AgScCr2O8 (I-4m2, #119) | HSE06 with spin–orbit coupling | σaa/τ at zero doping and T = 900 K 0.00013 ×10¹⁸ per Ω m s | intrinsic σ/τ along c at 900 K 0.00013 ×10¹⁸ per Ω m s